First-principles data

Q: What does GGA-PBEsol give for a neutral In vacancy (site 4 of 6) in In6AlSb7 (P1) (28-atom cell)?
A: The mean outward NN displacement Δr around the defect is -0.504 Å and the maximum host-atom displacement is 0.640 Å.

Task: estimate the r2SCAN+rVV10 result for a neutral Sb-on-Te antisite ($\mathrm{Sb_{Te}}$) (next to 3 Ge and 3 Sb) in InSbGeTe$_4$ (R3m) (28 atoms per supercell).
Answer: mean outward NN displacement Δr around the defect -0.079 Å and maximum host-atom displacement 0.123 Å